Compound & Symmetry & Theory & Density ρ [g cm⁻³] & Energy above the lowest-energy combination of other phases [meV atom⁻¹] & Cohesive energy of the solid [eV/atom] & DOS at the Fermi level [per eV per atom] \\
\hline
Li3CuInSn2 & No. 160 & r2SCAN & 5.24 & 100 & 2.74 & 0.18 \\